Calculated properties

1. amorphous HfO2 with 6.7 OH per nm², methoxo(methyl)bis(methylcyclopentadienyl)hafnium adsorbed on a full inhibitor layer of ethanol (bound by EtOH + OH* → C2H5O* + H2O; 5.9 per nm²), less one molecule per cell,, 1.19 nm² cell: HSE06-D3(BJ)//r2SCAN+rVV10 (remark: not checked against measurements; one patch of a glass that a learned potential made) molecular adsorption energy (negative if bound) -1.03 eV
2. amorphous SiO2 with 4.1 OH/nm², trihydrido(trimethylamine)aluminium adsorbed on a full inhibitor layer of (dimethylamino)trimethylsilane (bound by SiMe3(NMe2) + H* → SiC3H9* + C2H7N; 2.8 per nm²), 1.45 nm² supercell: r2SCAN+rVV10 (remark: not checked against measurements; one patch of a glass that a learned potential made; the slab has a lower form) molecular adsorption energy (negative if bound) -0.43 eV
3. bare TiN(100), tricarbonyl(cycloheptatriene)molybdenum adsorbed on a full inhibitor layer of bis(dimethylamino)dimethylsilane (bound by SiMe2(NMe2)2 → SiC4H12N* + C2H6N*; 1.1 per nm²), less one molecule per cell,, 1.78 nm² cell: optB88-vdW//r2SCAN+rVV10 (remark: not checked against measurements) molecular adsorption energy (negative if bound) -1.92 eV
4. clean tungsten (110) surface, Mo(CO)6 adsorbed on a full inhibitor layer of (dimethylamino)dimethyl(octyl)silane (bound by SiMe2(nOct)(NMe2) → SiC11H26N* + CH3*; 1.3 per nm²), 1.48 nm² supercell: rev-vdW-DF2//r2SCAN+rVV10 (remark: not checked against measurements; it binds more strongly between the inhibitors) molecular adsorption energy (negative if bound) -0.56 eV